First-principles data

According to r²SCAN+rVV10 with HSE06 band edges, a hexagonal SrPd$_{5}$ (11-21)/hexagonal aluminum nitride (10-10) stack (remark: this method failed a lab check: a barrier's change between two metals on one substrate) has an n-type barrier height of 3.40 eV and a p-type barrier height of 2.24 eV.
According to r²SCAN+rVV10, Fd-3m La2Hf2O7(110) on F-43m TiNiSn(110) has a work of separation of 1.25 J m⁻², a shortest distance across the interface of 1.84 Å and an interface dipole potential step ΔV of -1.39 eV.
According to r2SCAN, amorphous SiO2/largely crystalline HfO2 with an oxide layer of 75% Li and 25% Sc (remark: a learned potential made the glass) has a ΔVt of -0.676 V, a thickness increment Δt of 1.236 Å and an energy per cation relative to the crystalline oxide of -0.465 eV.
According to HSE06, GaAs on Ge(001) with In incorporated on Ge sites at the interface (1.55×10¹⁴ per cm²) has a dopant segregation energy (interface minus Ge bulk) of -0.72 eV.